First-principles data

With PBEsol, we obtain for the band of the O-H stretch of hydrogen-bonded OH bonded to Si (one mode per cell) at the reacting site before the step O-HfCl3* + H2S → O-HfCl2(SH)* + HCl (earlier: HfCl4 binds at O-H and loses Cl as HCl) on hydroxylated (101) face of α-cristobalite SiO2 with 4.9 OH nm⁻² present as single silanols (1.6 nm² surface cell) (remark: such values missed their lab check in r2SCAN+rVV10) a band position (harmonic approximation) of 3441 cm^-1.